{"compound": "hydroxylated (101) face of α-cristobalite SiO2 with 4.9 OH nm⁻² present as single silanols", "system": "band of the bend of CH bonded to two C and O (mixed with the umbrella of CH3 bonded to C; 3 modes per cell) at the reacting site after the step O-SiMe3* + [AlMe2(OiPr)]2 → O-Al2Me3(OiPr)2* + SiMe4 (earlier: SiMe3(NMe2) binds at O-H and loses NMe2 as HNMe2), in-plane cell area of 1.6 nm²", "method": "PBEsol", "remark": "not checked against measurements; the product may have lower forms", "IR intensity per cell with the field normal to the surface [km/mol]": 2.2}